First-principles data

We ran r²SCAN on B1 F7 Rb1 Sb1 (space group R3) and found that its volume per atom is 16.9 A^3/atom. When Ba4 O12 Ta2 W1 (space group R3̄m) is calculated with HSE06, the calculated electronic band gap is 3.96 eV. We ran anisotropic Eliashberg theory in r2SCAN on ErNb4C5 (space group R-3m) and found that its Tc (anisotropic Eliashberg, r2SCAN) is 16.6 K. We ran r2SCAN+rVV10 on Br2 Nb1 S2 (space group P1̄) and found that its maximum eigenvalue of the hole effective-mass tensor is 10.22 m0, its energy separation to the next band at the valence band maximum is 1.12 eV, its minimum interband spacing to the next-higher band over near-edge electron states is 0.44 eV, its minimum VB1–VB2 splitting over states near the VBM is 0.74 eV and its average in-plane hole effective mass is 4.88 m0.